DFT results

When Y2Au2In (space group P4/mbm) (r2SCAN structure) is calculated with DFT-PBEsol, the specific Sharvin conductance, (001) plane is 0.623 ×10¹⁵ S/m², the specific Sharvin conductance, (100) plane is 0.341 ×10¹⁵ S/m², the specific Sharvin conductance, (110) plane is 0.329 ×10¹⁵ S/m², the specific Sharvin conductance, (101) plane is 0.610 ×10¹⁵ S/m² and the specific Sharvin conductance, (111) plane is 0.589 ×10¹⁵ S/m².